Computed values

[HSE06] polar o-Hf0.5Zr0.5O2 with 12.5% of the cations replaced by Fe and 3.12% of the O sites left vacant as compensation, stress-free, one quasi-random Hf14Zr14Fe4O62 cell, single domain, axis 1 the long one and 3 along the polarization as counted from fluorite (remark: not checked against measurements): piezoelectric constant d33 = -2.2 pm/V, piezoelectric constant d31 = -5.3 pm/V, piezoelectric constant d32 = -2.1 pm/V, piezoelectric constant d15 = -4.5 pm/V, piezoelectric constant d24 = 4.6 pm/V, piezoelectric constant d33,f of a clamped film (along c) = -3.92 pm/V
[PBEsol] polar orthorhombic Hf0.5Zr0.5O2 containing Sn on 6.25% of cation sites and uncompensated V_O on 3.12% of O sites, stress-free, one quasi-random Hf15Zr15Sn2O62 cell, single domain, axis 1 the long one and 3 along the polarization as counted from fluorite (remark: not checked against measurements): piezoelectric constant d33 = -1.6 pm/V, piezoelectric constant d31 = -3.2 pm/V, piezoelectric constant d32 = -3.4 pm/V, piezoelectric constant d15 = -3.9 pm/V, piezoelectric constant d24 = 8.6 pm/V, piezoelectric constant d33,f of a clamped film (along c) = -3.64 pm/V
[LDA] polar o-Hf0.75Zr0.25O2 with 12.5% of the cations replaced by Al and 3.12% of the O sites left vacant as compensation, stress-free, one quasi-random Hf21Zr7Al4O62 cell, single domain, axis 1 the long one and 3 along the polarization as counted from fluorite (remark: not checked against measurements; uncertain, as one strain is very soft): piezoelectric constant d33 = -5.3 pm/V, piezoelectric constant d31 = -4.0 pm/V, piezoelectric constant d32 = -2.0 pm/V, piezoelectric constant d15 = -2.3 pm/V, piezoelectric constant d24 = 7.8 pm/V
[HSE06] Pca2_1 Hf0.5Zr0.5O2:(Al,Ga) with 3.12% Al and 3.12% Ga on the cation sublattice and 1.56% charge-compensating V_O on the O sublattice, stress-free, one quasi-random Hf15Zr15AlGaO63 cell, single domain, axis 1 the long one and 3 along the polarization as counted from fluorite (remark: not checked against measurements): piezoelectric constant d33 = -1.2 pm/V, piezoelectric constant d31 = -5.3 pm/V, piezoelectric constant d32 = -2.1 pm/V, piezoelectric constant d15 = -5.6 pm/V, piezoelectric constant d24 = 12.1 pm/V, piezoelectric constant d33,f of a clamped film (along c) = -3.05 pm/V
[LDA] polar o-HfO2 with 12.5% of the cations replaced by Pr and 3.12% of the O sites left vacant as compensation, stress-free, one quasi-random Hf28Pr4O62 cell, single domain, axis 1 the long one and 3 along the polarization as counted from fluorite (remark: not checked against measurements; the polar phase is strongly distorted): piezoelectric constant d33 = -0.8 pm/V, piezoelectric constant d31 = 1.0 pm/V, piezoelectric constant d32 = -1.1 pm/V, piezoelectric constant d15 = 4.6 pm/V, piezoelectric constant d24 = 9.2 pm/V, piezoelectric constant d33,f of a clamped film (along c) = -0.90 pm/V
[HSE06] Sc,Ta-codoped polar orthorhombic Hf0.5Zr0.5O2 (Pca2₁) with 12.5% Sc and 12.5% Ta on the cation sites, stress-free, one quasi-random Hf12Zr12Sc4Ta4O64 cell, single domain, axis 1 the long one and 3 along the polarization as counted from fluorite (remark: not checked against measurements): piezoelectric constant d33 = -1.7 pm/V, piezoelectric constant d31 = -6.3 pm/V, piezoelectric constant d32 = -1.8 pm/V, piezoelectric constant d15 = -5.4 pm/V, piezoelectric constant d24 = 5.9 pm/V, piezoelectric constant d33,f of a clamped film (along c) = -3.65 pm/V
[LDA] wurtzite AlN with Mg on 25% of the cation sites and Si on 25% of the cation sites, stress-free, one quasi-random Al24Mg12Si12N48 cell, single domain (remark: the same calculation in r2SCAN+rVV10 missed its lab check): piezoelectric constant d33 = 6.9 pm/V, piezoelectric constant d31 = -2.8 pm/V, piezoelectric constant d15 = -3.2 pm/V, piezoelectric constant d33,f of a clamped film (along c) = 4.94 pm/V
[PBEsol] wurtzite GaN with Be on 4.17% of the cation sites and O on 4.17% of the anion sites, stress-free, one quasi-random Ga46Be2N46O2 cell, single domain (remark: the same calculation in r2SCAN+rVV10 missed its lab check): piezoelectric constant d33 = 2.7 pm/V, piezoelectric constant d31 = -1.2 pm/V, piezoelectric constant d15 = -2.2 pm/V, piezoelectric constant d33,f of a clamped film (along c) = 2.10 pm/V
[PBEsol] Hf0.5Zr0.5O2 in the polar orthorhombic Pca2_1 structure with W replacing 12.5% of the cations and 6.25% of the cation sites left empty for charge compensation, stress-free, one quasi-random Zr14Hf12W4O64 cell, single domain, axis 1 the long one and 3 along the polarization as counted from fluorite (remark: not checked against measurements; the polar phase is strongly distorted; uncertain, as one strain is very soft; functionals disagree widely): piezoelectric constant d33 = -1.9 pm/V
[HSE06] polar o-HfO2 with 6.25% of the cations replaced by Mn and 3.12% of the O sites left vacant as compensation, stress-free, one quasi-random Hf30Mn2O62 cell, single domain, axis 1 the long one and 3 along the polarization as counted from fluorite (remark: not checked against measurements): piezoelectric constant d33 = -1.1 pm/V, piezoelectric constant d31 = -3.6 pm/V, piezoelectric constant d32 = -1.9 pm/V, piezoelectric constant d15 = -3.6 pm/V, piezoelectric constant d24 = 5.0 pm/V, piezoelectric constant d33,f of a clamped film (along c) = -2.67 pm/V
[r2SCAN] Lu,Ta-codoped polar orthorhombic HfO2 (Pca2₁) with 3.12% Lu and 3.12% Ta on the cation sites, stress-free, one quasi-random Hf30LuTaO64 cell, single domain, axis 1 the long one and 3 along the polarization as counted from fluorite (remark: not checked against measurements): piezoelectric constant d33 = -1.5 pm/V, piezoelectric constant d31 = -4.0 pm/V, piezoelectric constant d32 = -1.7 pm/V, piezoelectric constant d15 = -3.3 pm/V, piezoelectric constant d24 = 6.7 pm/V, piezoelectric constant d33,f of a clamped film (along c) = -3.16 pm/V
[HSE06] polar orthorhombic (Pca21) HfO2 with Nb on 12.5% of the cation sites and N on 6.25% of the anion sites, stress-free, one quasi-random Hf28Nb4O60N4 cell, single domain, axis 1 the long one and 3 along the polarization as counted from fluorite (remark: not checked against measurements): piezoelectric constant d33 = -1.0 pm/V, piezoelectric constant d31 = -5.3 pm/V, piezoelectric constant d32 = -1.6 pm/V, piezoelectric constant d15 = -5.2 pm/V, piezoelectric constant d24 = 6.2 pm/V, piezoelectric constant d33,f of a clamped film (along c) = -2.78 pm/V
[r2SCAN] In-Lu co-doped wurtzite AlN with 4.17% In and 4.17% Lu on the cation sites, stress-free, one quasi-random Al44In2Lu2N48 cell, single domain (remark: the same calculation in r2SCAN+rVV10 missed its lab check): piezoelectric constant d33 = 5.8 pm/V, piezoelectric constant d31 = -2.4 pm/V, piezoelectric constant d15 = -2.7 pm/V, piezoelectric constant d33,f of a clamped film (along c) = 4.32 pm/V
[r2SCAN] polar orthorhombic HfO2 doped with 6.25% Si (cation-site basis), dopant-ordered by filling adjacent cation planes perpendicular to the Pca2_1 c axis in turn, stress-free, Hf30Si2O64 cell, single domain, axis 1 the long one and 3 along the polarization as counted from fluorite (remark: not checked against measurements; uncertain, as one strain is very soft): piezoelectric constant d33 = -1.7 pm/V, piezoelectric constant d31 = -7.4 pm/V, piezoelectric constant d32 = -0.6 pm/V, piezoelectric constant d15 = -9.2 pm/V, piezoelectric constant d24 = 5.8 pm/V
[PBEsol] wurtzite GaN with Gd on 33.3% of the cation sites, stress-free, one quasi-random Ga32Gd16N48 cell, single domain (remark: the same calculation in r2SCAN+rVV10 missed its lab check): piezoelectric constant d33 = 15.2 pm/V, piezoelectric constant d31 = -7.0 pm/V, piezoelectric constant d15 = -6.4 pm/V, piezoelectric constant d33,f of a clamped film (along c) = 7.70 pm/V
[PBEsol] Mg-Si co-doped wurtzite AlN with 12.5% Mg and 12.5% Si on the cation sites, stress-free, one quasi-random Al36Mg6Si6N48 cell, single domain (remark: the same calculation in r2SCAN+rVV10 missed its lab check): piezoelectric constant d33 = 6.5 pm/V, piezoelectric constant d31 = -2.7 pm/V, piezoelectric constant d15 = -3.3 pm/V, piezoelectric constant d33,f of a clamped film (along c) = 4.78 pm/V
[r2SCAN] boron-doped wurtzite AlN (8.33% of cation sites) with dopants filling consecutive basal planes in turn, stress-free, Al44B4N48 cell, single domain (remark: the same calculation in r2SCAN+rVV10 missed its lab check): piezoelectric constant d33 = 4.8 pm/V, piezoelectric constant d31 = -1.9 pm/V, piezoelectric constant d15 = -1.7 pm/V, piezoelectric constant d33,f of a clamped film (along c) = 3.70 pm/V
[r2SCAN] wurtzite Al0.75Sc0.25N doped with 50% Ga on the cation sites, stress-free, one quasi-random Ga24Sc12Al12N48 cell, single domain (remark: the same calculation in r2SCAN+rVV10 missed its lab check): piezoelectric constant d33 = 9.3 pm/V, piezoelectric constant d31 = -3.7 pm/V, piezoelectric constant d15 = -2.9 pm/V, piezoelectric constant d33,f of a clamped film (along c) = 5.97 pm/V
[LDA] wurtzite AlN with Zn on 16.7% of the cation sites and Hf on 16.7% of the cation sites, stress-free, one quasi-random Al32Zn8Hf8N48 cell, single domain (remark: the same calculation in r2SCAN+rVV10 missed its lab check): piezoelectric constant d33 = 15.0 pm/V, piezoelectric constant d31 = -5.7 pm/V, piezoelectric constant d15 = -3.7 pm/V, piezoelectric constant d33,f of a clamped film (along c) = 9.07 pm/V
[LDA] wurtzite Al0.67Sc0.33N doped with 16.7% Gd on the cation sites, stress-free, one quasi-random Al24Sc16Gd8N48 cell, single domain (remark: the same calculation in r2SCAN+rVV10 missed its lab check): piezoelectric constant d33 = 48.3 pm/V, piezoelectric constant d31 = -18.1 pm/V, piezoelectric constant d15 = -3.1 pm/V, piezoelectric constant d33,f of a clamped film (along c) = 18.61 pm/V
[LDA] wurtzite ZnO with Mg on 50% of the cation sites, with the dopants filling adjacent basal planes in turn, stress-free, Zn24Mg24O48 cell, single domain (remark: the same calculation in r2SCAN+rVV10 missed its lab check): piezoelectric constant d33 = 17.6 pm/V, piezoelectric constant d31 = -7.6 pm/V, piezoelectric constant d15 = -10.7 pm/V, piezoelectric constant d33,f of a clamped film (along c) = 8.62 pm/V
[r2SCAN+rVV10] wurtzite GaN with Sc on 50% of the cation sites, stress-free, one quasi-random Ga24Sc24N48 cell, single domain (remark: this method missed its lab check): piezoelectric constant d33 = 46.6 pm/V, piezoelectric constant d31 = -16.1 pm/V, piezoelectric constant d15 = -2.3 pm/V, piezoelectric constant d33,f of a clamped film (along c) = 18.40 pm/V
[HSE06] wurtzite ZnO with Cd on 4.17% of the cation sites, stress-free, one quasi-random Zn46Cd2O48 cell, single domain (remark: the same calculation in r2SCAN+rVV10 missed its lab check): piezoelectric constant d33 = 10.4 pm/V, piezoelectric constant d31 = -5.0 pm/V, piezoelectric constant d15 = -10.6 pm/V, piezoelectric constant d33,f of a clamped film (along c) = 5.50 pm/V
[HSE06] vacancy-compensated Ca-doped wurtzite Al0.67Sc0.33N (Ca on 12.5% of cation sites, vacancies on 4.17% of N sites), stress-free, one quasi-random Al26Sc16Ca6N46 cell, single domain (remark: the same calculation in r2SCAN+rVV10 missed its lab check; linear only in small strains): piezoelectric constant d33 = 46.6 pm/V, piezoelectric constant d31 = -16.3 pm/V, piezoelectric constant d15 = -2.8 pm/V, piezoelectric constant d33,f of a clamped film (along c) = 20.88 pm/V
[r2SCAN+rVV10] wurtzite polymorph of Ga0.75Sc0.25N with 2.08 vacancies per 100 cation sites charge-balanced by 2.08 vacancies per 100 N sites, stress-free, one quasi-random Ga35Sc12N47 cell, single domain (remark: this method missed its lab check): piezoelectric constant d33 = 8.1 pm/V, piezoelectric constant d31 = -3.1 pm/V, piezoelectric constant d15 = -3.6 pm/V, piezoelectric constant d33,f of a clamped film (along c) = 5.53 pm/V
[r2SCAN+rVV10] Mg-Ti co-doped wurtzite GaN with 8.33% Mg and 8.33% Ti on the cation sites, stress-free, one quasi-random Ga40Mg4Ti4N48 cell, single domain (remark: this method missed its lab check): piezoelectric constant d33 = 4.0 pm/V, piezoelectric constant d31 = -1.8 pm/V, piezoelectric constant d15 = -3.0 pm/V, piezoelectric constant d33,f of a clamped film (along c) = 2.91 pm/V
[PBEsol] wurtzite Al0.67Sc0.33N with In on 16.7% of the cation sites, stress-free, one quasi-random Al24Sc16In8N48 cell, single domain (remark: the same calculation in r2SCAN+rVV10 missed its lab check): piezoelectric constant d33 = 23.7 pm/V, piezoelectric constant d31 = -8.9 pm/V, piezoelectric constant d15 = -3.5 pm/V, piezoelectric constant d33,f of a clamped film (along c) = 12.10 pm/V
[HSE06] Ga-Lu co-doped wurtzite AlN with 4.17% Ga and 4.17% Lu on the cation sites, stress-free, one quasi-random Al44Ga2Lu2N48 cell, single domain (remark: the same calculation in r2SCAN+rVV10 missed its lab check): piezoelectric constant d33 = 6.0 pm/V, piezoelectric constant d31 = -2.5 pm/V, piezoelectric constant d15 = -2.8 pm/V, piezoelectric constant d33,f of a clamped film (along c) = 4.39 pm/V
[LDA] polar o-Hf0.5Zr0.5O2 with 6.25% of the cations replaced by Yb and 1.56% of the O sites left vacant as compensation, stress-free, one quasi-random Hf15Zr15Yb2O63 cell, single domain, axis 1 the long one and 3 along the polarization as counted from fluorite (remark: not checked against measurements): piezoelectric constant d33 = -2.9 pm/V, piezoelectric constant d31 = -0.2 pm/V, piezoelectric constant d32 = -2.6 pm/V, piezoelectric constant d15 = -1.2 pm/V, piezoelectric constant d24 = 8.5 pm/V, piezoelectric constant d33,f of a clamped film (along c) = -3.83 pm/V
[r2SCAN+rVV10] vacancy-compensated Ca-doped wurtzite Al0.75Sc0.25N (Ca on 18.8% of cation sites, vacancies on 6.25% of N sites), stress-free, one quasi-random Al27Sc12Ca9N45 cell, single domain (remark: this method missed its lab check): piezoelectric constant d33 = 39.5 pm/V, piezoelectric constant d31 = -14.4 pm/V, piezoelectric constant d15 = -2.0 pm/V, piezoelectric constant d33,f of a clamped film (along c) = 18.60 pm/V
[r2SCAN] In,Nb-codoped polar orthorhombic ZrO2 (Pca2₁) with 3.12% In and 3.12% Nb on the cation sites, stress-free, one quasi-random Zr30InNbO64 cell, single domain, axis 1 the long one and 3 along the polarization as counted from fluorite (remark: not checked against measurements): piezoelectric constant d33 = -1.9 pm/V, piezoelectric constant d31 = -5.1 pm/V, piezoelectric constant d32 = -2.9 pm/V, piezoelectric constant d15 = -4.2 pm/V, piezoelectric constant d24 = 8.8 pm/V, piezoelectric constant d33,f of a clamped film (along c) = -4.10 pm/V
[LDA] polar orthorhombic (Pca21) ZrO2 with Ge on 6.25% of the cation sites, with the dopants filling adjacent cation planes in turn, normal to the polar phase's b axis, stress-free, Zr30Ge2O64 cell, single domain, axis 1 the long one and 3 along the polarization as counted from fluorite (remark: not checked against measurements): piezoelectric constant d33 = -4.8 pm/V, piezoelectric constant d31 = 0.0 pm/V, piezoelectric constant d32 = -4.3 pm/V, piezoelectric constant d15 = -4.3 pm/V, piezoelectric constant d24 = 13.8 pm/V, piezoelectric constant d33,f of a clamped film (along c) = -6.16 pm/V